DFT results

Within r2SCAN, ScMg2Co9 (space group R-3m) is found to have a bulk resistivity times mean free path along the axis where the product is largest of 17.3 ×10⁻¹⁶ Ω m² and a transport spin polarization of 66 %.
Within r2SCAN, Sc5Pd2Ga5 (space group Immm, No. 71) is found to have an unscreened Drude ħω_p of 2.70 eV, a lowest unscreened intraband plasma energy over electric-field directions of 2.47 eV, an energy of the lowest plasmon mode of 14.18 eV, a solar absorptance α_s (opaque) of 45 %, a VLT (10 nm film) of 23 % and a bandwidth of hyperbolic dispersion of 0.00 eV.
Within r2SCAN, LaPd2Ge2 (space group I4/mmm) is found to have a La 5d projected DOS at the Fermi level (states/eV per La atom) of 0.74, a La 4f projected DOS at the Fermi level (states/eV per La atom) of 0.078, a Pd 4d projected DOS at the Fermi level (states/eV per Pd atom) of 0.36, a Ge 4s projected DOS at the Fermi level (states/eV per Ge atom) of 0.051 and a Ge 4p projected DOS at the Fermi level (states/eV per Ge atom) of 0.40.
Hf4Ni3Ir (space group Pm) was studied in r2SCAN, where its bulk resistivity times mean free path along the axis where the product is largest equals 18.9 ×10⁻¹⁶ Ω m².
Within r2SCAN, MgIrSi (space group Pnma) is found to have a calculated E_g of 0.0 eV.
Within r2SCAN, K3VO(CO3)(O2)2 (space group Cm) is found to have an energy above the ground-state hull of 56 meV/atom, a cohesive energy (E_coh) of 4.70 eV atom⁻¹ and a crystallographic density D_x of 2.66 g/cc.
Hf3Zr2Al (space group Cmmm, No. 65) was studied in r2SCAN, where its calculated band gap including spin-orbit coupling equals 0.00 eV.
C38H32F2N2Si2 (space group P-1, No. 2) was studied in r²SCAN+rVV10, where its d_NN(H–C) equals 1.08 Å, its d_NN(N–N) equals 1.26 Å, its d_NN(C–C) equals 1.38 Å and its d_NN(Si–F) equals 1.62 Å.
Within r²SCAN+U shifted to the HSE06 gap, mozartite CaMnSiO4(OH) is found to have a direct absorption edge (α = 1 μm⁻¹) of 3.32 eV, a calculated onset–gap separation (E_onset − E_gap) of 0.41 eV, a direct absorption edge (α = 10 μm⁻¹) of 3.84 eV, an α at 589 nm (direct transitions only) of 0.00 per μm and a maximum theoretical PV efficiency for a 0.5-micrometer-thick absorber (direct absorption only) of 1.9 %.
BiAlF6 (space group R-3) was studied in r2SCAN, where its bulk modulus equals 21 GPa.
Co5ZnGe3 (space group P63/mcm, No. 193) was studied in r2SCAN, where its EFG tensor eigenvalue V_zz for Zn equals -1.48 ×10²¹ V/m², its zinc electric field gradient (EFG) asymmetry parameter equals 0.00, its abs(C_Q) for Zn equals 4.36 MHz, its position of the highest-frequency peak in the zinc NQR spectrum equals 1.31 MHz, its EFG tensor eigenvalue V_zz for Ge equals 5.83 ×10²¹ V/m² and its germanium electric field gradient (EFG) asymmetry parameter equals 0.11.
Within r2SCAN, PdAuGa (space group P-62m, No. 189) is found to have an EFG tensor eigenvalue V_zz for Pd of 1.88 ×10²¹ V/m², a palladium electric field gradient (EFG) asymmetry parameter of 0.92, an abs(C_Q) for Pd of 30.0 MHz and a position of the highest-frequency peak in the palladium NQR spectrum of 8.05 MHz.